HSE06-D3(BJ)//r²SCAN+rVV10 with a CCSD(T) cluster correction gives the etch step (*O)3Si(CH3) + HF(g) → (*O)2SiF(CH3) + *OH (HF breaking the Si-O back bond) on a-SiO$_{2}$ with Si-CH$_{3}$ species at an areal density of 4.1 nm⁻² (initial d(Si-O) = 1.62, 1.64, 1.67 Å and d(Si-C) = 1.85 Å at the reacting Si, 1.62 Å bond broken, cell area 1.45 nm²) (remark: r2SCAN+rVV10 missed its lab check on barriers; may include the release of crowding strain; one patch of a glass that a learned potential made; one site of one small amorphous model) an activation energy from the adsorbed state of 1.28 eV, a barrier height relative to the separated reactants of 0.93 eV and a reverse activation barrier of 1.00 eV.

transition-state theory on r²SCAN+rVV10 (no better than guessing on published processes) gives the initial uptake of MoCl5 after the inhibitor imidazole (100 Pa; a layer with a one-molecule gap in each cell wherever it stays) on uncovered Mo(110) vs. NH$_{2}$/NH-terminated amorphous Si$_{3}$N$_{4}$ (4.3 and 4.3 per nm² respectively) (precursor pressure of 10 Pa) (remark: this method missed its lab check on sticking probabilities; first steps on ideal surfaces, not a film's selectivity; one patch of a glass that a learned potential made; the slab has a lower form; this approach missed its lab check on selectivity; uptake on Mo(110) may be too high; uptake on Si3N4 is rough) a log10[uptake rate on Mo(110) / uptake rate on Si$_{3}$N$_{4}$] at 250 °C of 0.0, a log10[uptake rate on Mo(110) / uptake rate on Si$_{3}$N$_{4}$] at 400 °C of 0.1 and a log10[uptake rate on Mo(110) / uptake rate on Si$_{3}$N$_{4}$] at 550 °C of 0.5.

DD-r²SCAN gives a pair made of a vacancy on the O sublattice and a Sn substitutional on In in InGaZnO$_{4}$ (space group P2/m, monoclinic) (cation-ordered, In site with 6 O neighbours (mean 2.19 Å) and O site with 3 In + 1 Zn neighbours (mean 2.12 Å), moment 1 μB in charge state +2 and 0 μB in charge state +1) (remark: one charge is never the lowest (negative U); the pair isn't bound at some charges) a (2+/+) CTL above the VBM of 2.59 eV and a (2+/+) CTL below the CBM of 1.50 eV.

r²SCAN predicts that the 180° domain wall on (010) in polar orthorhombic (Pca21) ZrO2 (with the tetragonal pattern kept and the polar layers in register, at -3% biaxial strain across the polar axis) (remark: not checked against measurements; the wall didn't survive in r2SCAN+rVV10) has a domain wall formation energy per unit area of 337.4 mJ/m² and a wall-migration barrier for the entire wall advancing one step, each O staying in its own cation tetrahedron of 28.5 mJ/m².

PBEsol on r²SCAN geometries predicts that Co on W's site in WC (space group P-6m2) (remark: not checked against measurements) has a defect formation energy of dissolved Co, chemical potentials fixed by bulk Co and bulk W of 2.69 eV.

rev-vdW-DF2//r²SCAN+rVV10 gives MeNH2 adsorbed on amorphous HfO2 with 6.7 OH per nm² (coverage 0.84 per nm², intact) (remark: not checked against measurements; one small patch, and a learned potential made the glass) an energy of adsorption, negative when adsorption is favorable of -1.10 eV.

r²SCAN+rVV10 predicts that the reaction Hf(NMe2)4 → Hf(NMe2)3* + NMe2* (Hf(NMe2)4 = tetrakis(dimethylamido)hafnium) at a full inhibitor layer of thiophene (bound by thiophene → C4H4S*; 2.7 per nm²) on clean W(110) (surface cell area 1.48 nm²) (remark: not checked against measurements) has a TS energy relative to separated reactants of 0.61 eV, an activation barrier from the adsorbed state of 1.60 eV and a change in transition-state energy on inhibition, inhibited minus uninhibited, most favourable site on each surface of 4.20 eV.

r²SCAN+rVV10 gives an N atom (in C2H9N2Si; bonded to 2 C and Si) of the adsorbed product of the step N-SiH(NMe2)2* + NH3 → N-SiH(NH2)(NMe2)* + HNMe2 (earlier: SiH(NMe2)3 binds at N-H and loses NMe2 as HNMe2) on (0001) surface of β-Si$_{3}$N$_{4}$ with NH$_{2}$ and NH coverages of 6.0 and 6.0 nm⁻² (adsorbate coverage of 0.67 per nm²) (remark: the product may have lower forms) a N-C bond distance of 1.45 Å, a N-Si bond distance of 1.72 Å and a Δz above the uppermost heavy atom of the adsorbate-free surface of 2.7 Å.

r²SCAN+rVV10 predicts that an adsorbed tungsten cluster of 2 atoms on single-layer WS$_{2}$ (remark: this method missed its lab check; reactions weren't searched for, so a lower one may exist) has a ΔE (surface-bond-breaking vs lowest-energy intact configuration) of -4.24 eV.

PBEsol on rescaled r²SCAN geometries gives a freestanding (010) thin film (t = 0.72 nm) of PtSi (space group Pnma, orthorhombic) (d = 4 ML, current parallel to [100], T = 300 K) (remark: not checked against measurements) a ballistic conductance per unit width at E − E$_{F}$ = -0.2 eV of 4.53 G₀/nm, a ballistic conductance per unit width at E − E$_{F}$ = -0.1 eV of 5.16 G₀/nm, a ballistic conductance per unit width at E − E$_{F}$ = +0.1 eV of 4.31 G₀/nm and a ballistic conductance per unit width at E − E$_{F}$ = +0.2 eV of 4.05 G₀/nm.

PBE0-D3(BJ)//ωB97X-D3(BJ) predicts that the gas-phase ion-pair formation e⁻ + MoO2Cl2(NMe3) → MoOCl2(NMe3)⁺ + O⁻ + e⁻ (remark: not checked against measurements) has a thermochemical reaction threshold ΔE(0 K) of 11.00 eV.

LAK on r²SCAN geometries gives an O atom (bonded to 2 In, 1 Ga and 1 Zn; 3.01 Å from the defect) at interstitial H (charge +1; as a hydroxyl; nearest metals In at 2.5 Å, Ga at 2.7 Å, In at 2.7 Å, In at 2.8 Å and In at 3.1 Å) in amorphous In-Ga-Zn oxide (In:Ga:Zn = 2:1:1) (remark: such values missed their lab check; a learned potential made the glass) a ¹⁷O quadrupolar coupling constant C_Q of -3.58 MHz.

RPBE//rev-vdW-DF2 gives the surface step CH$_{3}$CN* + O* → CH$_{2}$CN* + OH* on the (111) face of copper (remark: not checked against measurements) a reaction energy relative to isolated adsorbed species, without coadsorbate interactions of 0.31 eV.

PBEsol gives a S substitutional on As in c-BAs (charge state +1) an isotropic on-site force constant of S of 15.1 eV/Å².

B2GP-PLYP-D3(BJ)//ωB97X-D3(BJ) gives the gas-phase dissociative electron attachment e⁻ + Ga(NEt2) → Ga⁻ + NEt2 (remark: not checked against measurements; an atom's spin-orbit lowering may be too small) a thermochemical reaction threshold ΔE(0 K) of 3.02 eV.

r²SCAN on r²SCAN+rVV10 geometries predicts that a Cl atom (bonded to 2 Ru and Al of the surface) of reacted SiMe3Cl (split into C2H6Si (on Ru), CH3 (on Ru) and Cl (on Al and Ru)) on bare RuAl(110) (coverage 1.00 per nm²) (remark: other products may be lower) has an initial-state Bader charge of Cl (no core hole) of -0.63 e, a final-state partial charge on Cl from Bader analysis, including the charge of the core hole of -0.11 e and a change in adsorbate Bader electron population from the ground state to the core-hole state (overestimates electron transfer) of 0.56.

r²SCAN+rVV10 predicts that polar orthorhombic (Pca21) ZrO2 with Sc on 6.25% of the cation sites and compensating vacancies on 1.56% of the O sites ((001) film at +2% biaxial strain, one quasi-random Zr30Sc2O63 cell, single domain, axis 1 the long one and 3 along the polarization as counted from fluorite) (remark: not checked against measurements) has a piezoelectric tensor element e33 of -2.05 C/m2, a piezoelectric tensor element e31 of -2.68 C/m2, a piezoelectric tensor element e32 of -2.00 C/m2, a piezoelectric tensor element e15 of -0.49 C/m2 and a piezoelectric tensor element e24 of 0.55 C/m2.

r²SCAN predicts that the 57° asymmetric boundary in hcp ruthenium where an (6 -1 -5 -9) plane meets an (-2 5 -3 -11) plane (remark: not checked against measurements) has a specific grain boundary energy of 2.08 J m-2.

r²SCAN on HSE06 geometries gives an interstitial Al atom in diamond cubic Si (charge +2, spin 1/2, about Td symmetry, nucleus: Si with 4 Si at 2.36 to 2.43 Å and 1 Al at 2.48 Å, 2.48 Å from the atom with the most spin, mean of 4 alike) (remark: the isotropic part lacks core polarization) a ²⁹Si isotropic hyperfine coupling constant of -55.0 MHz and a b(²⁹Si) (A∥ = a + 2b) of 1.11 MHz.

r²SCAN+rVV10//rev-vdW-DF2 predicts that the bond-breaking step MoCl$_{2}$* → MoCl* + Cl* on iodine-precovered molybdenum (110), 6.2 I nm⁻² (supercell area of 1.12 nm²) (remark: the same calculation in rev-vdW-DF2 missed its lab check on clean surfaces' barriers) has an E$_{a}$ from the adsorbed reactant of 0.37 eV, a transition-state energy relative to the separately adsorbed products of 0.90 eV and a transition-state energy relative to that on the clean surface, both referenced to the gas phase of 1.78 eV.

r²SCAN+rVV10 predicts that substitutional Al_Ti at the 180° domain boundary on (100) in tetragonal PbTiO$_{3}$ (coherently strained on SrTiO$_{3}$, defect in the -1 charge state at (0.5, 0.5, 0.5) of the non-polar reference cell, areal defect density on the wall 1/65 Å⁻²) has a smallest Al bond length, most stable domain-wall configuration of 1.86 Å, a Bader charge on Al at the lowest-energy domain-wall site of 2.59 e, a d$_{min}$(Al) in the preferred domain of 1.81 Å and a Bader charge on Al in the energetically favoured domain of 2.59 e.

r²SCAN-D4//ωB97X-D3(BJ) gives the gas-phase dissociative electron attachment e⁻ + BCl2(NEtMe) → BCl(NEtMe)⁻ + Cl (remark: not checked against measurements) a thermochemical reaction threshold ΔE(0 K) of 4.66 eV.

rev-vdW-DF2 predicts that solid W(C4H7)(C5H5)(CO)2 (C4H7 has SMILES C=C([CH2-])C) (hypothetical molecular crystal, P21/c, primitive cell containing 4 f.u., structure prototype: the Cr analog) has a crystal density of 2.298 g/cc and a unit-cell length along the unique axis of 9.322 Å.

LAK on r²SCAN geometries predicts that a Zn atom (bonded to 4 O; 3.26 Å from the defect) at an O vacancy (charge +2; the missing O was bonded to 3 In; nearest metals In at 2.2 Å, In at 2.4 Å, In at 2.6 Å, In at 3.2 Å and Zn at 3.3 Å) in amorphous In-Zn-O with In:Zn = 2:1 (remark: such values missed their lab check; a learned potential made the glass) has a ⁶⁷Zn quadrupolar coupling constant C_Q of 10.2 MHz.

PBEsol gives rutile TiO$_{2}$ (monodomain I-4 phase under (001) epitaxial strain of +2%, referred to ideal rutile axes a ≤ b, fixed-strain response at 0 K) (remark: the same calculation in r2SCAN+rVV10 missed its lab check; the field probably drives it into or near another form; undoped rutile TiO2 comes out much too soft) an effective dielectric constant perpendicular to the film plane over a ±1 MV/cm field range of 530, an out-of-plane polarization change ΔP$_{⊥}$ under an applied field of 1 MV/cm of 46.87 μC/cm2 and an energy-storage density W at 1 MV/cm normal to the film of 24.85 J/cm³.

r²SCAN-D4//ωB97X-D3(BJ) predicts that gaseous CH2ClI (name: chloroiodomethane) (remark: this method's mean absolute error is over its lab check's limit) has a vertical ionization energy of 9.55 eV.

r²SCAN with HSE06 band edges gives a Si substitutional on O in ordered Hf$_{0.5}$Zr$_{0.5}$O$_{2}$ (space group P-1, triclinic) (ordered alloy, host site 2i (neighbors: 1 × Hf, 2 × Zr, 1 × O, ⟨d⟩ = 2.20 Å), μ$_{i}$ = μ$_{i}$(pure element)) (remark: an unsure finite-size correction; not checked against measurements) a ΔH$_{f}$ (E$_{F}$ = E$_{VBM}$ + E$_{g}$/2) of 5.78 eV and a thermodynamically stable charge state at E$_{F}$ = E$_{VBM}$ + E$_{g}$/2 of 4 e.

RPBE//r²SCAN+rVV10 predicts that the reaction InCl3* + CO(g) → InCl3(CO)* at a top In atom (originally bonded to 5 O) on clean In$_{2}$O$_{3}$(111) surface of the bixbyite phase (1.78 nm² supercell) (remark: not checked against measurements; a state may be metastable; the last uptake includes an O atom's return to its site) has a ligand-uptake reaction energy of -0.19 eV.

r²SCAN gives 1/6[11-2](111) slip in Au (space group Fm-3m, cubic) (2% biaxial tensile strain in the plane) a magnitude of the slip vector of 1.718 Å.

r²SCAN-D4//PBE0-D3(BJ) gives the gas-phase reaction InH2(NEtMe) → InH3 + MeN=CHMe (remark: not checked against measurements) a ΔH_298K for the reaction of 95.6 kJ mol⁻¹.

r²SCAN predicts that TaN (space group P-6m2, hexagonal) (WC-type crystal, kept under 2 GPa isotropic triaxial tension, [1-100] shear on (0001), cell otherwise free to relax, stress and strain net of the hydrostatic preload) has a separation of the tantalum–nitrogen neighbours most extended by the load when sheared to 14% strain of 2.478 Å, a separation of the tantalum–nitrogen neighbours most extended by the load when sheared to 15.8% strain of 2.537 Å, a separation of the tantalum–nitrogen neighbours most extended by the load when sheared to 17.5% strain of 2.600 Å and a separation of the tantalum–nitrogen neighbours most extended by the load when sheared to 21% strain of 2.725 Å.

RPBE predicts that a Si dangling bond back-bonded to three N atoms near the interface of Si$_{3}$N$_{4}$ on the polar faces of GaN (5.1 Å into the amorphous Si3N4 from interface 2, the N face, (000-1), of GaN against Si3N4, total charge 0, reaction: Si• + HF → Si-F + H) (remark: one path at one site in one model; not checked against measurements) has a final-state energy relative to the isolated neutral dangling bond and gas-phase HF of 0.30 eV and a reaction energy for infinitely separated reactants and products of -0.07 eV.